Pr₅P₄S in Immm, No. 71 / GGA-PBEsol / density of states within about 0.2 eV of the Fermi level 3.902 states/eV per atom / spin polarisation near the Fermi level 94.58 % / largest spin moment on one atom 1.958 μB